r2SCAN run on TiZrCaPbO6 (space group #82) (remark: doubtful: the cell and its end members may not have kept one structure) finished: PbCaTi2O6–PbCaZr2O6 mixing energy (I-42m endmembers as reference) = 4.513 meV per atom